## monoclinic ZrO₂ (P2₁/c), tantalum–aluminum defect pair (Ta(Zr)–Al(Zr)), charge +1, spin 1/2, about C1 symmetry, nucleus: Zr with 7 O at 2.04 to 2.36 Å, 2.36 Å from the atom with the most spin
PBEsol on HSE06 geometries results
remark: a lower, rearranged state exists; the isotropic part is numerically unsure by about 3 MHz; the isotropic part lacks core polarization
isotropic ⁹¹Zr HFCC: 6.61 MHz